LaCu5Au7 in Imm2 by r2SCAN => unscreened Drude plasma energy 4.56 eV, lowest principal unscreened plasma frequency 3.83 eV, −ε1/ε2 at 633 nm 0.79, fraction of incident sunlight absorbed by an opaque specimen 31 %, T_vis of a 10 nm film 33 %, hyperbolic bandwidth 0.00 eV
Zr2IrSi in P21/m by r2SCAN => unscreened Drude plasma energy 3.82 eV, lowest principal unscreened plasma frequency 2.83 eV, energy of the lowest plasmon mode 17.03 eV, −ε1/ε2 at 633 nm 0.11, fraction of incident sunlight absorbed by an opaque specimen 43 %, T_vis of a 10 nm film 27 %
LaRuGa5 in P4/mmm by r2SCAN => unscreened Drude plasma energy 4.72 eV, lowest principal unscreened plasma frequency 4.40 eV, energy of the lowest plasmon mode 14.28 eV, fraction of incident sunlight absorbed by an opaque specimen 41 %, T_vis of a 10 nm film 23 %, hyperbolic bandwidth 0.00 eV
Pt2InTe3 in P-3m1 by r²SCAN+rVV10 => unscreened Drude plasma energy 3.04 eV, lowest principal unscreened plasma frequency 2.49 eV, energy of the lowest plasmon mode 17.31 eV, −ε1/ε2 at 633 nm 0.03, fraction of incident sunlight absorbed by an opaque specimen 42 %, T_vis of a 10 nm film 20 %
CaAgIn in Pnma by r2SCAN => unscreened Drude plasma energy 3.67 eV, lowest principal unscreened plasma frequency 3.16 eV, energy of the lowest plasmon mode 11.12 eV, −ε1/ε2 at 633 nm 0.35, fraction of incident sunlight absorbed by an opaque specimen 36 %, T_vis of a 10 nm film 22 %
Sr3Pd4Sn2 in C2/m by r2SCAN => unscreened Drude plasma energy 3.81 eV, lowest principal unscreened plasma frequency 1.49 eV, energy of the lowest plasmon mode 10.67 eV, −ε1/ε2 at 633 nm 0.55, fraction of incident sunlight absorbed by an opaque specimen 41 %, T_vis of a 10 nm film 46 %
LaAgSi2 in P2_1/m by r2SCAN => unscreened Drude plasma energy 2.81 eV, lowest principal unscreened plasma frequency 1.90 eV, energy of the lowest plasmon mode 13.59 eV, fraction of incident sunlight absorbed by an opaque specimen 47 %, T_vis of a 10 nm film 24 %, hyperbolic bandwidth 0.00 eV
Fe2Al in I4_1/amd by r2SCAN => unscreened Drude plasma energy 4.55 eV, lowest principal unscreened plasma frequency 3.61 eV, energy of the lowest plasmon mode 18.56 eV, −ε1/ε2 at 633 nm 0.37, fraction of incident sunlight absorbed by an opaque specimen 37 %, T_vis of a 10 nm film 28 %
NaTi3Bi5 in P6/mmm by r²SCAN+rVV10 => unscreened Drude plasma energy 3.74 eV, lowest principal unscreened plasma frequency 1.42 eV, energy of the lowest plasmon mode 14.68 eV, fraction of incident sunlight absorbed by an opaque specimen 50 %, T_vis of a 10 nm film 32 %, hyperbolic bandwidth 0.00 eV
Mg2Pd5As2 in P4/mmm by r2SCAN => unscreened Drude plasma energy 3.98 eV, lowest principal unscreened plasma frequency 3.75 eV, energy of the lowest plasmon mode 12.78 eV, −ε1/ε2 at 633 nm 0.62, fraction of incident sunlight absorbed by an opaque specimen 37 %, T_vis of a 10 nm film 27 %
Y5As4Te in C2/m by r²SCAN+rVV10 => unscreened Drude plasma energy 3.34 eV, lowest principal unscreened plasma frequency 3.14 eV, energy of the lowest plasmon mode 1.04 eV, transparency window width above the plasmon energy 0.45 eV, fraction of incident sunlight absorbed by an opaque specimen 64 %, T_vis of a 10 nm film 43 %
kagome CsTi3Bi5 by r²SCAN+rVV10 => unscreened Drude plasma energy 3.93 eV, lowest principal unscreened plasma frequency 0.80 eV, energy of the lowest plasmon mode 11.17 eV, fraction of incident sunlight absorbed by an opaque specimen 53 %, T_vis of a 10 nm film 38 %, hyperbolic bandwidth 0.62 eV
TiWP2 in Imm2 by r2SCAN => unscreened Drude plasma energy 1.56 eV, lowest principal unscreened plasma frequency 0.99 eV, energy of the lowest plasmon mode 21.73 eV, fraction of incident sunlight absorbed by an opaque specimen 49 %, T_vis of a 10 nm film 20 %, hyperbolic bandwidth 0.00 eV
La3Al2Si4 in C2/m by r2SCAN => unscreened Drude plasma energy 3.23 eV, lowest principal unscreened plasma frequency 2.92 eV, energy of the lowest plasmon mode 14.02 eV, fraction of incident sunlight absorbed by an opaque specimen 44 %, T_vis of a 10 nm film 23 %, hyperbolic bandwidth 0.00 eV
La4GaPS2 in P2/m by r²SCAN+rVV10 => unscreened Drude plasma energy 2.09 eV, lowest principal unscreened plasma frequency 2.00 eV, energy of the lowest plasmon mode 11.75 eV, fraction of incident sunlight absorbed by an opaque specimen 59 %, T_vis of a 10 nm film 56 %, hyperbolic bandwidth 0.00 eV
HfNiAl2 in P4/mmm by r2SCAN => unscreened Drude plasma energy 5.13 eV, lowest principal unscreened plasma frequency 4.90 eV, energy of the lowest plasmon mode 17.81 eV, −ε1/ε2 at 633 nm 0.02, fraction of incident sunlight absorbed by an opaque specimen 42 %, T_vis of a 10 nm film 26 %